Relaxed structures from a DFT study of a Si dangling bond (backed by three C) near the interface of nitrided SiO2 on the polar faces of 4H-SiC

They can include metastable forms and reference structures, such as a clean host or a free molecule. Learned potentials proposed many of the starting structures, and made any amorphous part.

A reaction's end (C83H4N13O62Si122, charge -1), relaxed in r2SCAN:
284
Lattice="11.0972 0 0 -0.4268 11.089 0 -0.4669 -0.38 26.8402" pbc="T T T"
C 7.984 0.7 0.542
C 2.026 2.059 0.712
C 3.284 7.286 0.695
C 0.205 7.947 0.686
C 10.128 2.938 0.796
C 6.339 6.514 0.753
N 5.003 1.376 0.92
C 1.213 5.057 0.862
N 8.373 8.784 0.884
N 5.404 9.564 0.863
N 2.447 10.248 0.939
N 10.541 10.969 0.895
N 7.093 3.606 0.968
N 4.191 4.283 0.969
N 9.248 5.822 1.002
Si 9.727 1.133 1.31
Si 5.025 7.851 1.282
Si 1.992 8.549 1.333
Si 10.044 9.287 1.299
Si 7.102 10.005 1.256
Si 1.575 0.323 1.362
Si 6.679 1.901 1.352
Si 3.756 2.587 1.364
Si 0.762 3.331 1.427
Si 8.774 4.134 1.433
Si 5.84 4.775 1.436
Si 2.942 5.513 1.428
Si 8.047 7.074 1.405
Si 4.137 10.756 1.363
Si -0.161 6.249 1.467
C 1.575 0.377 3.247
C 9.681 1.132 3.211
C 6.708 1.855 3.239
C 4.992 7.77 3.195
C 1.99 8.495 3.226
C 10.123 9.238 3.208
C 7.127 10.027 3.182
C 4.14 10.732 3.246
C 3.711 2.59 3.256
C 0.743 3.332 3.29
C 8.829 4.086 3.296
C 5.854 4.826 3.299
C 2.88 5.561 3.291
C -0.122 6.286 3.314
C 7.979 7.055 3.276
Si 8.835 10.486 3.849
Si 6.275 0.139 3.879
Si 3.284 0.868 3.892
Si 0.297 1.603 3.887
Si 8.405 2.351 3.892
Si 5.425 3.087 3.9
Si 2.451 3.827 3.914
Si 10.545 4.56 3.925
Si 7.555 5.327 3.924
Si 4.581 6.06 3.905
Si 1.589 6.784 3.909
Si 9.688 7.537 3.908
Si 6.698 8.295 3.861
Si 3.708 9.004 3.864
Si 0.719 9.737 3.876
C 6.274 0.136 5.776
C 3.286 0.872 5.78
C 0.297 1.605 5.774
C 8.41 2.35 5.781
C 5.431 3.091 5.784
C 2.445 3.831 5.792
C 10.546 4.569 5.799
C 7.557 5.323 5.801
C 4.578 6.059 5.788
C 1.585 6.788 5.794
C 9.687 7.536 5.791
C 6.693 8.28 5.765
C 3.709 9.001 5.766
C 0.724 9.735 5.769
C 8.834 10.479 5.751
Si 1.578 0.369 6.402
Si 9.688 1.109 6.4
Si 6.706 1.857 6.418
Si 3.726 2.598 6.412
Si 0.733 3.334 6.41
Si 8.832 4.082 6.412
Si 5.851 4.821 6.423
Si 2.873 5.56 6.417
Si -0.13 6.303 6.417
Si 7.978 7.049 6.422
Si 4.992 7.779 6.414
Si 2.005 8.51 6.421
Si 10.116 9.258 6.417
Si 7.126 9.996 6.407
Si 4.137 10.728 6.408
C 1.58 0.365 8.277
C 9.687 1.104 8.274
C 6.705 1.861 8.303
C 3.733 2.603 8.284
C 0.733 3.337 8.282
C 8.828 4.088 8.28
C 5.849 4.82 8.306
C 2.874 5.559 8.29
C -0.134 6.31 8.288
C 7.982 7.046 8.31
C 4.989 7.771 8.298
C 2.002 8.509 8.311
C 10.118 9.262 8.305
C 7.123 9.992 8.294
C 4.134 10.727 8.295
Si -0.12 -0.104 8.95
Si 7.985 0.626 8.941
Si 4.995 1.364 8.939
Si 2.032 2.082 8.889
Si 10.094 2.837 8.88
Si 7.132 3.591 8.941
Si 4.145 4.327 8.949
Si 1.16 5.092 8.899
Si 9.268 5.806 8.942
Si 6.274 6.546 8.945
Si 8.413 8.775 8.95
Si 5.409 9.491 8.932
Si 3.282 7.277 8.955
Si 0.29 8.025 8.964
Si 2.426 10.232 8.952
C 2.047 2.077 10.74
C 10.087 2.833 10.724
C -0.109 -0.089 10.847
C 7.981 0.623 10.832
C 4.991 1.363 10.83
C 7.142 3.595 10.832
C 1.161 5.103 10.755
C 9.273 5.805 10.839
C 6.281 6.545 10.836
C 8.411 8.788 10.84
C 5.387 9.474 10.813
C 2.42 10.224 10.849
C 4.152 4.331 10.851
C 3.272 7.266 10.854
C 0.276 8.026 10.867
Si 0.732 3.328 11.181
Si 6.702 1.866 11.448
Si 7.997 7.058 11.45
Si 7.081 9.986 11.432
Si 1.602 0.401 11.503
Si 9.703 1.136 11.472
Si 3.706 2.603 11.462
Si 8.872 4.064 11.453
Si 5.872 4.822 11.483
Si 2.843 5.538 11.491
Si -0.118 6.285 11.504
Si 4.978 7.743 11.482
Si 1.982 8.498 11.505
Si 10.116 9.301 11.525
Si 4.128 10.72 11.459
C 0.755 3.325 12.902
C 9.75 1.243 13.334
C 6.691 1.88 13.315
C 8.014 7.077 13.315
C 6.939 9.943 13.287
C 4.123 10.708 13.35
C 1.64 0.438 13.428
C 3.708 2.623 13.365
C 8.906 4.062 13.37
C 5.919 4.836 13.398
C 2.834 5.501 13.42
C 4.96 7.693 13.392
C 1.992 8.486 13.391
C 10.165 9.334 13.408
C -0.123 6.262 13.454
H 7.963 10.153 13.552
Si 6.225 0.16 13.945
Si 8.419 2.359 13.928
Si 2.229 3.743 13.895
Si -0.354 4.382 13.91
Si 7.683 5.348 13.934
Si 3.701 8.966 13.927
Si 3.333 0.897 13.975
Si 0.391 1.816 13.981
Si 5.434 3.131 13.987
Si 4.55 5.958 14.043
Si 9.699 7.637 13.971
Si 6.664 8.231 13.966
Si 1.577 6.728 14.083
Si 0.756 9.787 14.132
Si 10.073 -0.174 14.52
C 0.784 3.334 15.222
H 6.684 8.235 15.448
O 3.585 0.985 15.617
O 8.352 2.207 15.574
O 7.965 5.487 15.553
O 3.584 8.864 15.562
O 8.39 10.725 15.62
N 6.23 0.427 15.689
O 4.555 5.698 15.694
N 9.566 7.796 15.697
N 5.349 3.116 15.755
N 1.671 6.731 15.877
N 0.881 9.368 15.868
Si 7.835 0.787 16.2
Si 4.997 1.478 16.281
H 0.783 3.324 16.313
Si 2.237 8.353 16.308
Si 9.002 6.355 16.445
Si 5 4.511 16.727
O 10.349 5.448 16.745
Si -0.517 8.775 16.71
Si 0.631 6.228 17.185
O 6.114 5.187 17.715
O 7.817 0.937 17.785
O 3.907 3.953 17.842
O 8.21 6.814 17.756
O 0.083 7.665 17.754
O 2.696 8.317 17.847
O 9.854 9.707 17.82
O 4.86 1.521 17.904
Si 6.864 6.369 18.516
O 1.17 5.625 18.625
Si 3.978 2.604 18.749
O 5.924 7.681 18.71
O 0.239 0.706 18.898
O 2.501 1.995 18.983
Si 10.005 10.48 19.218
Si 7.588 0.39 19.269
Si 2.47 8.834 19.344
O 2.016 10.39 19.27
O 5.985 10.356 19.339
Si 1.72 0.728 19.559
O 8.535 10.799 19.732
Si 5.511 8.85 19.756
O 7.43 5.822 19.928
Si 0.682 6.371 20.017
O 3.925 8.818 20.049
O 10.139 6.216 20.115
O 1.431 7.832 20.101
O 7.412 1.715 20.177
O 4.622 2.811 20.214
O -0.404 9.816 20.575
Si 8.797 5.526 20.739
O 8.914 3.896 20.864
O 6.231 8.459 21.146
O 1.491 0.81 21.179
Si 7.912 2.714 21.354
O 1.184 5.65 21.391
Si 5.119 2.618 21.734
Si 0.216 10.663 21.832
O 6.537 3.388 21.912
O 5.427 1.076 22.154
O 8.569 6.136 22.213
O 7.622 10.431 22.156
O 8.648 1.854 22.521
Si 6.623 9.217 22.499
O 3.972 3.121 22.744
O 10.541 0.087 22.769
O 1.238 9.874 22.819
Si 8.981 0.343 23.004
Si 1.287 5.783 22.991
O 5.331 9.818 23.255
O 2.343 6.921 23.442
O 7.351 8.17 23.448
Si 5.278 0.239 23.531
Si 7.729 6.612 23.484
O 1.824 4.376 23.552
O 6.392 5.714 23.657
O -0.104 6.13 23.73
O 3.714 0.207 23.86
Si 3.179 3.662 24.032
Si 2.029 10.346 24.161
O 8.623 0.014 24.569
O 4.585 7.318 24.69
O 6.135 0.874 24.775
O 4.199 4.679 24.771
Si 5.294 5.863 24.824
O 8.63 6.526 24.805
Si 2.987 7.518 24.79
O 2.57 9.052 24.941
O 1.505 0.13 25.125
O 2.647 2.53 25.061
Si 10.122 6.049 25.092
O -0.055 2.157 25.205
O 8.267 2.368 25.348
Si 7.598 0.866 25.512
O 9.982 4.465 25.455
Si 1.422 1.651 25.68
Si 9.732 2.909 25.82
O 2.525 6.691 26.116
O -0.293 7.145 26.114
O 6.128 5.862 26.201
H 0.792 4.683 26.612

A reaction's end (C83H4N13O62Si122, charge -1), relaxed in r2SCAN:
284
Lattice="11.0972 0 0 -0.4268 11.089 0 -0.4669 -0.38 26.8402" pbc="T T T"
C 7.987 0.705 0.553
C 2.025 2.062 0.711
C 6.34 6.519 0.749
C 3.285 7.29 0.69
C 0.205 7.951 0.677
C 10.127 2.942 0.795
N 5.005 1.384 0.92
C 1.214 5.063 0.86
N 8.373 8.791 0.882
N 5.405 9.572 0.861
N 2.449 10.256 0.937
N 10.543 10.976 0.894
N 7.094 3.613 0.966
N 4.192 4.29 0.967
N 9.249 5.829 0.999
Si 9.729 1.139 1.313
Si 5.026 7.858 1.277
Si 1.993 8.556 1.326
Si 10.045 9.293 1.293
Si 7.103 10.012 1.258
Si 1.576 0.329 1.362
Si 6.68 1.909 1.354
Si 3.757 2.594 1.361
Si 0.763 3.337 1.423
Si 8.776 4.141 1.429
Si 5.841 4.782 1.434
Si 2.943 5.519 1.427
Si 8.048 7.081 1.401
Si 4.138 10.764 1.361
Si -0.16 6.255 1.463
C 1.577 0.386 3.246
C 9.684 1.142 3.212
C 6.709 1.865 3.24
C 4.993 7.78 3.191
C 1.992 8.504 3.221
C 10.126 9.246 3.204
C 7.129 10.036 3.182
C 4.142 10.742 3.244
C 3.712 2.6 3.254
C 0.745 3.342 3.287
C 8.831 4.096 3.293
C 5.856 4.836 3.297
C 2.882 5.571 3.29
C -0.12 6.296 3.311
C 7.98 7.064 3.273
Si 8.838 10.495 3.845
Si 6.276 0.149 3.878
Si 3.287 0.879 3.891
Si 0.3 1.614 3.886
Si 8.407 2.362 3.89
Si 5.425 3.099 3.899
Si 2.453 3.837 3.913
Si 10.547 4.57 3.922
Si 7.556 5.337 3.921
Si 4.583 6.071 3.904
Si 1.591 6.795 3.907
Si 9.69 7.546 3.904
Si 6.699 8.305 3.859
Si 3.71 9.014 3.861
Si 0.722 9.747 3.872
C 8.838 10.492 5.747
C 6.277 0.15 5.774
C 3.29 0.886 5.78
C 0.301 1.62 5.772
C 8.413 2.363 5.779
C 5.432 3.106 5.783
C 2.448 3.846 5.791
C 10.549 4.581 5.796
C 7.558 5.335 5.798
C 4.581 6.075 5.787
C 1.587 6.802 5.792
C 9.688 7.548 5.787
C 6.696 8.294 5.763
C 3.711 9.015 5.765
C 0.727 9.748 5.766
Si 1.582 0.383 6.398
Si 9.691 1.123 6.393
Si 6.707 1.872 6.415
Si 3.727 2.614 6.412
Si 0.737 3.348 6.41
Si 8.834 4.097 6.409
Si 5.852 4.836 6.424
Si 2.877 5.575 6.415
Si -0.128 6.316 6.412
Si 7.979 7.061 6.419
Si 4.995 7.796 6.416
Si 2.008 8.526 6.419
Si 10.118 9.27 6.41
Si 7.131 10.011 6.402
Si 4.141 10.743 6.409
C 1.585 0.382 8.273
C 9.693 1.122 8.267
C 6.707 1.879 8.298
C 3.734 2.621 8.285
C 0.739 3.354 8.284
C 8.829 4.105 8.276
C 5.848 4.837 8.306
C 2.88 5.579 8.287
C -0.133 6.324 8.284
C 7.981 7.06 8.306
C 4.995 7.795 8.301
C 2.006 8.529 8.31
C 10.12 9.276 8.299
C 7.132 10.012 8.288
C 4.139 10.747 8.297
Si -0.115 -0.089 8.935
Si 7.989 0.648 8.931
Si 4.998 1.386 8.939
Si 2.037 2.097 8.891
Si 10.098 2.856 8.87
Si 7.132 3.61 8.94
Si 1.168 5.114 8.897
Si 9.267 5.822 8.939
Si 8.412 8.786 8.94
Si 5.423 9.517 8.936
Si 4.144 4.346 8.957
Si 6.272 6.562 8.953
Si 3.288 7.297 8.955
Si 0.293 8.038 8.951
Si 2.431 10.253 8.951
C 2.048 2.089 10.748
C 10.095 2.857 10.715
C -0.108 -0.08 10.836
C 7.994 0.658 10.819
C 4.994 1.392 10.829
C 7.139 3.617 10.827
C 1.174 5.131 10.752
C 9.27 5.822 10.838
C 6.269 6.563 10.843
C 3.278 7.296 10.847
C 8.414 8.794 10.829
C 5.419 9.518 10.817
C 4.146 4.351 10.857
C 0.28 8.037 10.854
C 2.425 10.252 10.857
Si 0.741 3.361 11.161
Si 9.714 1.166 11.439
Si 6.704 1.894 11.447
Si 8.866 4.082 11.446
Si 7.121 10.023 11.447
Si 1.592 0.415 11.504
Si 3.707 2.627 11.477
Si 5.859 4.836 11.506
Si 2.86 5.575 11.526
Si -0.117 6.294 11.494
Si 7.98 7.065 11.457
Si 4.979 7.791 11.485
Si 1.986 8.516 11.486
Si 10.117 9.295 11.478
Si 4.145 10.75 11.456
C 0.756 3.358 12.883
C 9.737 1.191 13.335
C 6.69 1.894 13.315
C 7.984 7.075 13.326
C 4.953 7.807 13.348
C 7.12 10.031 13.314
C 4.136 10.747 13.341
C 3.69 2.636 13.387
C 8.908 4.065 13.353
C 5.916 4.813 13.396
C 2.866 5.556 13.436
C -0.125 6.277 13.443
C 1.961 8.517 13.367
C 10.11 9.324 13.386
C 1.593 0.438 13.491
Si 6.267 0.164 13.929
Si 0.373 1.871 13.902
Si 8.413 2.374 13.928
Si 2.239 3.805 13.902
Si -0.369 4.405 13.898
Si 7.648 5.34 13.949
Si 3.686 9.014 13.903
Si 8.803 10.568 13.931
Si 3.335 0.911 14.005
Si 5.426 3.135 14.012
Si 9.671 7.593 13.961
Si 6.662 8.281 13.995
Si 1.593 6.746 14.07
Si 0.714 9.765 14.068
Si 4.726 6.054 14.241
H 5.923 6.582 15.111
C 0.742 3.332 15.199
O 8.054 5.38 15.546
H 6.723 8.486 15.454
O 3.494 8.957 15.537
O 3.637 0.946 15.635
O 8.392 2.183 15.57
O 8.572 10.737 15.575
N 6.313 0.374 15.684
O 4.161 5.388 15.733
N 9.526 7.77 15.68
N 5.402 3.045 15.788
N 0.735 9.461 15.827
N 1.623 6.838 15.857
Si 7.929 0.74 16.183
Si 5.066 1.414 16.296
H 0.716 3.309 16.288
Si 2.139 8.467 16.28
Si 9.018 6.307 16.436
O 10.391 5.452 16.746
Si -0.612 8.78 16.701
Si 4.925 4.411 16.756
Si 0.64 6.281 17.177
O 6.061 5.196 17.642
O 8.213 6.758 17.738
O 0.05 7.704 17.744
O 7.924 0.836 17.771
O 2.6 8.453 17.815
O 9.744 9.676 17.836
O 4.897 1.414 17.923
O 3.929 3.835 17.928
Si 6.852 6.322 18.475
O 1.192 5.664 18.603
O 5.957 7.659 18.696
Si 4.009 2.479 18.791
O 0.262 0.622 18.861
O 2.508 1.938 19.018
Si 9.991 10.435 19.231
Si 7.616 0.358 19.27
O 6.017 10.32 19.336
Si 2.466 8.834 19.361
O 2.059 10.394 19.431
Si 1.697 0.704 19.61
Si 5.53 8.813 19.743
O 8.984 -0.281 19.81
O 7.421 5.749 19.882
Si 0.682 6.361 20.01
O 3.942 8.748 20.004
O 7.414 1.708 20.138
O 10.138 6.189 20.096
O 1.432 7.819 20.102
O 4.646 2.683 20.253
O -0.402 9.766 20.576
Si 8.79 5.494 20.709
O 8.93 3.868 20.855
O 1.376 0.832 21.21
O 6.208 8.425 21.156
Si 7.93 2.68 21.335
O 1.182 5.633 21.38
Si 5.152 2.558 21.769
Si 0.184 10.623 21.846
O 6.562 3.346 21.92
O 5.474 1.025 22.197
O 8.546 6.121 22.175
O 7.561 10.413 22.172
O 8.675 1.81 22.49
Si 6.588 9.18 22.514
O 10.503 -0.029 22.806
O 4.007 3.076 22.772
O 1.249 9.864 22.81
Si 8.954 0.299 23.009
Si 1.295 5.761 22.98
O 5.303 9.765 23.297
O 2.343 6.905 23.435
O 7.342 8.139 23.448
O 1.847 4.354 23.525
Si 7.725 6.583 23.465
Si 5.277 0.197 23.569
O 6.388 5.686 23.652
O -0.095 6.101 23.724
O 3.709 0.198 23.871
Si 3.192 3.641 24.035
Si 2.023 10.334 24.161
O 8.6 -0.006 24.578
O 4.583 7.302 24.683
O 6.12 0.841 24.816
O 4.199 4.666 24.779
Si 5.296 5.849 24.822
O 8.635 6.498 24.778
Si 2.986 7.504 24.783
O 2.563 9.037 24.938
O 1.498 0.118 25.124
O 2.642 2.52 25.065
Si 10.126 6.034 25.084
O -0.061 2.142 25.202
O 8.264 2.355 25.344
Si 7.593 0.854 25.526
O 9.986 4.454 25.457
Si 1.417 1.641 25.678
Si 9.729 2.898 25.817
O 2.525 6.683 26.114
O -0.3 7.142 26.105
O 6.132 5.863 26.198
H 0.795 4.69 26.61

A reaction's end (C83H4N13O62Si122, charge -1), relaxed in r2SCAN:
284
Lattice="11.0972 0 0 -0.4268 11.089 0 -0.4669 -0.38 26.8402" pbc="T T T"
C 7.994 0.711 0.551
C 2.03 2.068 0.711
C 3.292 7.295 0.69
C 0.217 7.959 0.681
C 10.133 2.949 0.792
C 6.346 6.525 0.753
N 5.009 1.391 0.918
C 1.219 5.069 0.86
N 8.378 8.798 0.88
N 5.41 9.578 0.86
N 2.454 10.262 0.935
N 10.547 10.983 0.892
N 7.098 3.62 0.964
N 4.197 4.297 0.966
N 9.256 5.836 0.998
Si 9.734 1.146 1.312
Si 5.032 7.864 1.278
Si 1.999 8.562 1.326
Si 10.05 9.3 1.291
Si 7.108 10.019 1.256
Si 1.58 0.335 1.361
Si 6.684 1.916 1.351
Si 3.761 2.601 1.36
Si 0.767 3.344 1.423
Si 8.78 4.149 1.427
Si 5.845 4.788 1.435
Si 2.948 5.526 1.427
Si 8.054 7.088 1.402
Si 4.143 10.771 1.359
Si -0.154 6.262 1.464
C 1.579 0.393 3.244
C 9.686 1.149 3.209
C 6.712 1.873 3.237
C 4.996 7.787 3.19
C 1.995 8.511 3.22
C 10.128 9.253 3.201
C 7.131 10.044 3.179
C 4.144 10.749 3.242
C 3.714 2.607 3.251
C 0.746 3.349 3.286
C 8.833 4.103 3.291
C 5.857 4.843 3.296
C 2.884 5.578 3.289
C -0.118 6.302 3.311
C 7.983 7.071 3.272
Si 8.841 10.503 3.842
Si 6.278 0.157 3.874
Si 3.288 0.886 3.887
Si 0.302 1.621 3.883
Si 8.409 2.37 3.888
Si 5.426 3.105 3.897
Si 2.454 3.844 3.911
Si 10.547 4.577 3.921
Si 7.558 5.343 3.921
Si 4.585 6.078 3.903
Si 1.592 6.802 3.905
Si 9.691 7.554 3.903
Si 6.702 8.312 3.856
Si 3.712 9.021 3.858
Si 0.723 9.754 3.869
C 8.839 10.501 5.743
C 6.276 0.159 5.77
C 3.287 0.894 5.774
C 0.299 1.627 5.768
C 8.412 2.371 5.776
C 5.429 3.112 5.781
C 2.445 3.854 5.788
C 10.545 4.588 5.795
C 7.556 5.342 5.798
C 4.579 6.082 5.785
C 1.585 6.81 5.79
C 9.686 7.556 5.785
C 6.696 8.302 5.758
C 3.71 9.023 5.76
C 0.725 9.756 5.761
Si 1.579 0.391 6.393
Si 9.691 1.132 6.393
Si 6.707 1.882 6.412
Si 3.724 2.621 6.41
Si 0.732 3.356 6.406
Si 8.83 4.103 6.412
Si 5.849 4.842 6.422
Si 2.873 5.582 6.414
Si -0.131 6.323 6.41
Si 7.977 7.069 6.417
Si 4.996 7.804 6.409
Si 2.005 8.534 6.414
Si 10.117 9.278 6.407
Si 7.132 10.02 6.395
Si 4.138 10.751 6.4
C 1.579 0.39 8.267
C 9.69 1.133 8.268
C 6.706 1.891 8.294
C 3.726 2.629 8.282
C 0.73 3.362 8.277
C 8.82 4.111 8.282
C 5.841 4.843 8.304
C 2.872 5.587 8.286
C -0.14 6.331 8.281
C 7.975 7.066 8.305
C 4.994 7.805 8.292
C 2 8.539 8.303
C 10.115 9.283 8.296
C 7.132 10.023 8.279
C 4.133 10.756 8.284
Si -0.12 -0.082 8.934
Si 7.986 0.659 8.927
Si 4.997 1.393 8.927
Si 2.023 2.106 8.887
Si 10.093 2.867 8.88
Si 1.156 5.116 8.894
Si 9.261 5.827 8.938
Si 6.265 6.565 8.946
Si 3.285 7.31 8.939
Si 0.288 8.044 8.947
Si 8.408 8.794 8.934
Si 5.422 9.535 8.916
Si 2.426 10.263 8.944
Si 7.12 3.62 8.952
Si 4.137 4.353 8.956
C 2.026 2.093 10.739
C 10.086 2.872 10.729
C 1.154 5.134 10.747
C -0.116 -0.075 10.834
C 7.99 0.671 10.816
C 4.994 1.396 10.805
C 7.115 3.632 10.849
C 9.258 5.825 10.836
C 6.257 6.567 10.84
C 3.283 7.317 10.825
C 8.408 8.799 10.824
C 5.422 9.547 10.792
C 4.124 4.353 10.857
C 0.274 8.041 10.851
C 2.418 10.261 10.851
Si 0.737 3.367 11.197
Si 9.709 1.176 11.44
Si 6.69 1.899 11.447
Si 7.971 7.065 11.444
Si 4.99 7.83 11.422
Si 7.124 10.038 11.434
Si 4.138 10.766 11.443
Si 1.582 0.424 11.507
Si 3.69 2.606 11.456
Si 8.848 4.091 11.461
Si 5.817 4.848 11.539
Si 2.835 5.594 11.483
Si -0.131 6.297 11.495
Si 1.983 8.524 11.475
Si 10.112 9.3 11.473
C 0.762 3.353 12.92
C 9.728 1.197 13.332
C 6.686 1.877 13.318
C 3.676 2.563 13.313
C 2.727 5.577 13.349
C 7.965 7.069 13.31
C 5.018 7.951 13.28
C 7.137 10.052 13.316
C 4.135 10.746 13.332
C 8.872 4.076 13.378
C -0.162 6.279 13.445
C 1.956 8.521 13.359
C 10.102 9.321 13.382
C 1.576 0.428 13.496
C 5.826 4.806 13.467
H 4.821 6.935 13.61
Si 6.259 0.161 13.932
Si 0.358 1.865 13.915
Si 8.401 2.371 13.932
Si -0.377 4.39 13.921
Si 6.712 8.332 13.942
Si 3.673 9.041 13.898
Si 8.817 10.585 13.93
Si 3.326 0.898 13.98
Si 5.395 3.077 14.039
Si 2.285 3.753 14.014
Si 7.588 5.34 13.958
Si 1.538 6.764 14.046
Si 9.649 7.591 13.958
Si 0.708 9.763 14.062
Si 4.143 5.15 14.474
C 0.672 3.283 15.242
H 6.67 8.307 15.422
O 3.498 8.937 15.526
O 3.647 0.959 15.615
O 8.386 2.176 15.574
O 7.917 5.474 15.571
O 8.575 10.732 15.574
N 6.31 0.352 15.688
N 9.491 7.783 15.68
N 5.47 3.028 15.844
N 1.634 6.796 15.842
N 0.739 9.428 15.815
O 4.64 5.696 15.971
Si 7.927 0.733 16.183
Si 5.068 1.398 16.31
H 0.604 3.239 16.33
Si 2.145 8.434 16.265
Si 8.975 6.328 16.443
O 10.349 5.453 16.708
Si -0.614 8.772 16.693
Si 5.097 4.4 16.874
Si 0.617 6.254 17.156
O 0.044 7.681 17.722
O 7.927 0.828 17.771
O 8.238 6.758 17.794
O 2.605 8.42 17.799
O 9.769 9.676 17.836
O 4.876 1.385 17.934
O 3.98 3.844 17.945
O 6.232 5.027 17.87
O 1.171 5.641 18.585
Si 6.91 6.306 18.581
O 5.945 7.606 18.719
Si 4.008 2.471 18.794
O 0.248 0.637 18.876
O 2.496 1.95 19.002
Si 9.998 10.432 19.235
Si 7.618 0.335 19.264
Si 2.464 8.831 19.335
O 6.025 10.291 19.308
O 2.046 10.39 19.378
Si 1.699 0.706 19.596
Si 5.525 8.795 19.738
O 8.556 10.779 19.805
O 7.471 5.859 20.024
Si 0.706 6.346 20.007
O 3.936 8.756 19.988
O 7.414 1.681 20.137
O 10.17 6.18 20.131
O 1.439 7.811 20.082
O 4.637 2.651 20.262
O -0.388 9.766 20.579
O 8.936 3.847 20.829
Si 8.845 5.482 20.777
O 1.412 0.818 21.203
O 6.191 8.433 21.16
Si 7.934 2.666 21.323
O 1.223 5.629 21.379
Si 5.159 2.54 21.772
Si 0.202 10.624 21.847
O 6.567 3.337 21.903
O 5.491 1.009 22.203
O 7.584 10.402 22.171
O 8.648 6.03 22.278
O 8.677 1.806 22.485
Si 6.609 9.171 22.514
O 10.521 -0.012 22.799
O 4.021 3.062 22.779
O 1.259 9.861 22.816
Si 8.968 0.298 23.007
Si 1.322 5.762 22.981
O 5.342 9.758 23.326
O 2.376 6.902 23.43
O 7.386 8.116 23.41
O 1.865 4.352 23.528
Si 7.768 6.564 23.5
Si 5.297 0.188 23.58
O 6.424 5.676 23.672
O -0.059 6.113 23.738
O 3.728 0.184 23.877
Si 3.208 3.636 24.038
Si 2.035 10.329 24.167
O 8.612 -0.003 24.576
O 4.606 7.301 24.679
O 6.131 0.849 24.822
O 4.219 4.663 24.775
Si 5.315 5.846 24.825
O 8.66 6.531 24.828
Si 3.008 7.502 24.783
O 2.572 9.03 24.944
O 1.51 0.119 25.125
O 2.657 2.518 25.069
Si 10.154 6.045 25.094
O -0.05 2.146 25.201
O 8.277 2.359 25.338
O 9.999 4.46 25.45
Si 7.606 0.86 25.527
Si 1.427 1.643 25.68
Si 9.742 2.905 25.815
O 2.55 6.677 26.112
O -0.263 7.147 26.112
O 6.143 5.864 26.205
H 0.802 4.695 26.611
